crystal	symmetry	method	magnetic moment [μB/atom]
Zn2Sb3I	C2/c	HSE06 hybrid DFT	0.0
L21 Co2FeIn	-	r2SCAN meta-GGA	1.4
SrHgS2	R-3m	HSE06 hybrid DFT	0.0
Ca3Al2Ge4O14	P321	r2SCAN meta-GGA	0.0
Ni(CN)2	Fmm2	r2SCAN meta-GGA	0.0
LaOS	C2/m	r2SCAN+rVV10	0.0
Rb2NaLuF6	Fm-3m	r2SCAN meta-GGA	0.0
TlTaTe2	P-6m2	r2SCAN meta-GGA	0.0